{"compound": "pristine Ru(0001)", "system": "surface Ru atom (bonded to 9 Ru, and to 2 C and Ru of the adsorbate; 0.2 Å above the adsorbate-free surface's top heavy atom) beside reacted RuCp2 (split into C10H9Ru (on Ru) and H (on Ru)), surface concentration Γ = 0.99 nm⁻²", "method": "RPBE ΔSCF on r2SCAN+rVV10 geometries", "remark": "its lab check passed, but had no case like this; other products may be lower", "Ru 3d5/2 binding energy (referenced to the Fermi level, calibrated to one measured line) [eV]": 279.95, "Ru 3d5/2 core-level shift with respect to the substrate line [eV]": -0.05}